{"compound": "ZrSe2 on Mo0.25W0.75Te2", "method": "r2SCAN+rVV10 with HSE06 band edges", "remark": "unreliable, as it has next to no gap", "electron barrier from the lower sheet into the upper [eV]": -1.155}
{"compound": "antimonene monolayer contacted by Pd (111)", "method": "r2SCAN+rVV10", "unrelaxed work of separation [J/m²]": 2.051, "spacing [Å]": 2.257, "work function of the contact [eV]": 5.360, "change of vacuum level on adding the sheet [eV]": -0.826}
{"compound": "InSe (0001) (R3m) with a BaAl2O4 (0001) (P6322) overlayer", "method": "r2SCAN+rVV10 with HSE06 band edges", "valence offset (film less substrate) [eV]": -1.16, "conduction offset (film less substrate) [eV]": 3.35}
{"compound": "SiGe (110) (F-43m) with an AlP (110) (F-43m) overlayer, coincidence cell 2", "method": "HSE", "remark": "this method missed its lab check", "valence offset (film less substrate) [eV]": -1.45, "conduction offset (film less substrate) [eV]": -0.22}